DFT results

compound; symmetry; system; functional; remark; A_iso(¹⁷⁷Hf) [MHz]; dipolar ¹⁷⁷Hf hyperfine coupling constant T (A∥ = a_iso + 2T) [MHz]
monoclinic HfO2; P21/c; N on O's site next to Sc on Hf's site, charge +1, spin 1/2, on the O site with 3 Hf at a mean 2.08 Å, about C1 symmetry, nucleus: Hf with 7 O at 2.03 to 2.25 Å, 3.09 Å from the atom with the most spin; r2SCAN on HSE06 geometries; the isotropic part lacks core polarization; 26.9; 2.43